crystal & space group & system & method & remark & result & measured \\
\hline
delafossite CuAlO2 & R-3m & Ti substituting for Cu, 1 in 13 & DFT (r2SCAN) & - & computed widest gap near the Fermi level 1.031 eV; computed gap between filled and empty levels 0.417 eV & - \\
Na$_{4}$TiO$_{4}$ & P-1, No. 2 & neutral oxygen-site vacancy (site 4 of 4), 36-atom supercell & PBE0 & - & computed widest gap near the Fermi level 2.931 eV; computed gap between filled and empty levels 2.729 eV & - \\
CaSO$_{4}$ & P6$_{4}$22, No. 181 & substitutional tantalum on the sulfur site, site fraction 1/6 & hybrid DFT (HSE06) & - & computed widest gap near the Fermi level 6.062 eV; computed gap between filled and empty levels 0.515 eV; net spin moment of the cell 1 μB; largest spin moment on one atom 0.240 μB & - \\
In$_{2}$GaAl$_{3}$As$_{6}$ & P31m, No. 157 & substitutional thallium on the aluminum site, site fraction 1/9 & SCAN & - & computed widest gap near the Fermi level 0.880 eV; computed gap between filled and empty levels 0.880 eV & - \\
MgSiO$_{3}$ post-perovskite & Cmcm, No. 63 & substitutional chromium on the magnesium site, site fraction 1/12 & hybrid DFT (HSE06) & - & computed widest gap near the Fermi level 3.866 eV; computed gap between filled and empty levels 3.866 eV; net spin moment of the cell 4 μB; largest spin moment on one atom 3.328 μB & undoped MgSiO3 (enstatite, Pbca): band gap = 8.8 eV (300 K, normal-incidence specular reflectance) \\
YAgZrS$_{4}$ & Imma, No. 74 & - & DD-r2SCANH & - & computed widest gap near the Fermi level 1.696 eV; computed gap between filled and empty levels 1.696 eV & - \\
ScBi$_{2}$S$_{4}$Br & C2/m, No. 12 & neutral sulfur-on-bismuth antisite, 48-atom supercell & hybrid DFT (HSE06) & - & computed widest gap near the Fermi level 0.921 eV; computed gap between filled and empty levels 0.921 eV; net spin moment of the cell 1 μB; largest spin moment on one atom 0.206 μB & - \\
HgZn5S4Se2 & P3m1 & - & HSE12 & - & computed widest gap near the Fermi level 2.149 eV; computed gap between filled and empty levels 2.149 eV & - \\
CaTiF$_{6}$ & Fm-3m, No. 225 & substitutional chlorine on the fluorine site, site fraction 1/24 & hybrid DFT (HSE06) & - & computed widest gap near the Fermi level 4.926 eV; computed gap between filled and empty levels 4.926 eV & - \\
Pb$_{6}$CdSnS$_{8}$ & P2/m, No. 10 & neutral sulfur-site vacancy (next to 5 Pb and 1 Sn), 32-atom supercell & rev-vdW-DF2 & - & computed widest gap near the Fermi level 0.373 eV; computed gap between filled and empty levels 0.373 eV & - \\
ordered Cs$_{0.5}$Rb$_{1.5}$CdSn & Pm, No. 6 & neutral rubidium-site vacancy (site 1 of 3), 32-atom supercell & B1WC & doubtful: the k-mesh, or the interpolation on it, may be too coarse & computed widest gap near the Fermi level 0.311 eV & - \\
zinc-blende InP & F-43m, No. 216 & substitutional molybdenum on the indium site, site fraction 1/16 & B1WC & doubtful: the run may have ended in a false, metastable or unconverged electronic or spin state & computed widest gap near the Fermi level 0.565 eV; computed gap between filled and empty levels 0.000 eV & undoped InP (cubic (-43m), F-43m): band gap = 1.35 eV \\